{"compound": "SrNb₂O₆(011) on CaS(100)", "method": "r2SCAN+rVV10 with HSE06 band edges", "valence offset (film less substrate) [eV]": -1.84, "conduction offset (film less substrate) [eV]": -0.724}
{"compound": "Tl₂O(0001) on RbErS₂(0001)", "method": "r2SCAN+rVV10 with HSE06 band edges", "remark": "4f levels left out", "valence offset (film less substrate) [eV]": -0.909, "conduction offset (film less substrate) [eV]": -3.11}
{"compound": "c-BN(110) on SnWO₄(010)", "method": "r2SCAN+rVV10 with HSE06 band edges", "valence offset (film less substrate) [eV]": -1.89, "conduction offset (film less substrate) [eV]": 2.13}
{"compound": "P21/c HfO2(10-1) on I4/mcm BaTe2(112)", "method": "r2SCAN+rVV10 with HSE06 band edges", "valence offset (film less substrate) [eV]": -3.37, "conduction offset (film less substrate) [eV]": 1.22}
{"compound": "Pnma CaZrO3(100) on F-43m GaN(110)", "method": "r2SCAN+rVV10 with HSE06 band edges", "valence offset (film less substrate) [eV]": -1.93, "conduction offset (film less substrate) [eV]": 0.701}
{"compound": "Sr₂ZnN₂(001) on SrTiO₃(110), coincidence cell 2", "method": "r2SCAN+rVV10 with HSE06 band edges", "valence offset (film less substrate) [eV]": 2.80, "conduction offset (film less substrate) [eV]": 1.09}
{"compound": "P63/mmc AgCoO2(10-10) on I-42d CuInS2(101)", "method": "r2SCAN+rVV10 with HSE06 band edges", "valence offset (film less substrate) [eV]": -1.25, "conduction offset (film less substrate) [eV]": 0.357}
{"compound": "P4/nmm SnO(001) on Pnma CaMnO3(010)", "method": "r2SCAN+rVV10 with HSE06 band edges", "valence offset (film less substrate) [eV]": 1.56, "conduction offset (film less substrate) [eV]": -0.106}
{"compound": "Ba₂SnO₄(001) on Pb₂ZrTiO₆(110) [perovskite (100)]", "method": "r2SCAN+rVV10 with HSE06 band edges", "valence offset (film less substrate) [eV]": -0.913}
{"compound": "Ag₃AsS₄(010) on CaF₂(111)", "method": "r2SCAN+rVV10 with HSE06 band edges", "valence offset (film less substrate) [eV]": 3.93, "conduction offset (film less substrate) [eV]": -3.97}
{"compound": "Amm2 BaTiO3(010) on F-43m GaAs(110)", "method": "r2SCAN+rVV10 with HSE06 band edges", "valence offset (film less substrate) [eV]": -3.47, "conduction offset (film less substrate) [eV]": -1.26}
{"compound": "R-3m KBiS2(10-14) on F-43m ZnTe(110)", "method": "r2SCAN+rVV10 with HSE06 band edges", "valence offset (film less substrate) [eV]": -0.867, "conduction offset (film less substrate) [eV]": -1.21}
{"compound": "InSe(0001) [P6̄m2] on Ba₃Nb₂O₈(0001)", "method": "r2SCAN+rVV10 with HSE06 band edges", "valence offset (film less substrate) [eV]": 0.282, "conduction offset (film less substrate) [eV]": -4.81}
{"compound": "SrN₂O₆(110) on Ge(110), coincidence cell 2", "method": "r2SCAN+rVV10 with HSE06 band edges", "valence offset (film less substrate) [eV]": -4.72, "conduction offset (film less substrate) [eV]": 0.395}
{"compound": "BeAl₂O₄(100) on TiO₂(101) [P4₂/mnm]", "method": "r2SCAN+rVV10 with HSE06 band edges", "valence offset (film less substrate) [eV]": -0.713, "conduction offset (film less substrate) [eV]": 4.32}
{"compound": "Bi₂Se₃(0001) on NaInS₂(101̄1)", "method": "r2SCAN+rVV10 with HSE06 band edges", "valence offset (film less substrate) [eV]": 0.319, "conduction offset (film less substrate) [eV]": -2.26}
{"compound": "WSe₂(0001) on cubic SrZrO₃(100)", "method": "r2SCAN+rVV10 with HSE06 band edges", "valence offset (film less substrate) [eV]": 0.873, "conduction offset (film less substrate) [eV]": -2.56}
{"compound": "BaZrO₃(100) on Rb₂HgO₂(001)", "method": "r2SCAN+rVV10 with HSE06 band edges", "valence offset (film less substrate) [eV]": 1.08, "conduction offset (film less substrate) [eV]": 2.36}
{"compound": "I4/mmm Ca4As2O(001) on P3221 SiO2(01-11)", "method": "r2SCAN+rVV10 with HSE06 band edges", "valence offset (film less substrate) [eV]": 4.98}
{"compound": "NaN₃(112̄0) on CuGaS₂(101), coincidence cell 2", "method": "r2SCAN+rVV10 with HSE06 band edges", "valence offset (film less substrate) [eV]": -1.17, "conduction offset (film less substrate) [eV]": 1.88}
{"compound": "RuTe₂(111) on hexagonal MoTe₂(0001)", "method": "r2SCAN+rVV10 with HSE06 band edges", "valence offset (film less substrate) [eV]": -0.474, "conduction offset (film less substrate) [eV]": -0.981}
{"compound": "ThSiO₄(110) on InS(101)", "method": "r2SCAN+rVV10 with HSE06 band edges", "valence offset (film less substrate) [eV]": -2.99, "conduction offset (film less substrate) [eV]": 1.93}
{"compound": "MgI₂(0001) on Ge(111), coincidence cell 2", "method": "r2SCAN+rVV10 with HSE06 band edges", "valence offset (film less substrate) [eV]": -2.08, "conduction offset (film less substrate) [eV]": 1.39}
{"compound": "Fm-3m GeTe(100) on Fd-3m C(111)", "method": "r2SCAN+rVV10 with HSE06 band edges", "valence offset (film less substrate) [eV]": 1.07, "conduction offset (film less substrate) [eV]": -3.96}
{"compound": "LiF(100) on MgMoN₂(101̄2)", "method": "r2SCAN+rVV10 with HSE06 band edges", "valence offset (film less substrate) [eV]": -6.16, "conduction offset (film less substrate) [eV]": 4.41}
{"compound": "In₂Se₃(101̄0) on CuInSe₂(110)", "method": "r2SCAN+rVV10 with HSE06 band edges", "valence offset (film less substrate) [eV]": -0.825, "conduction offset (film less substrate) [eV]": 0.298}
{"compound": "Si(100) on AgInTe₂(110), coincidence cell 2", "method": "r2SCAN+rVV10 with HSE06 band edges", "valence offset (film less substrate) [eV]": 0.189, "conduction offset (film less substrate) [eV]": 0.507}
{"compound": "MgTe(101̄0) on MoSe₂(0001)", "method": "r2SCAN+rVV10 with HSE06 band edges", "valence offset (film less substrate) [eV]": -0.481, "conduction offset (film less substrate) [eV]": 1.23}
{"compound": "BaTe₂(112) on Nd₂O₂Te(101)", "method": "r2SCAN+rVV10 with HSE06 band edges", "remark": "4f levels left out", "valence offset (film less substrate) [eV]": 0.537, "conduction offset (film less substrate) [eV]": -0.556}
{"compound": "P31c Si3N4(10-10) on Cmc21 Zn2PN3(100)", "method": "r2SCAN+rVV10 with HSE06 band edges", "valence offset (film less substrate) [eV]": 0.362, "conduction offset (film less substrate) [eV]": 2.29}
{"compound": "R-3m TlSbTe2(01-12) on R-3m RbSmS2(10-14)", "method": "r2SCAN+rVV10 with HSE06 band edges", "remark": "4f levels left out", "valence offset (film less substrate) [eV]": 1.37, "conduction offset (film less substrate) [eV]": -1.60}
{"compound": "CsPbCl₃(110) on GaAs(110)", "method": "r2SCAN+rVV10 with HSE06 band edges", "valence offset (film less substrate) [eV]": -0.860, "conduction offset (film less substrate) [eV]": -0.613}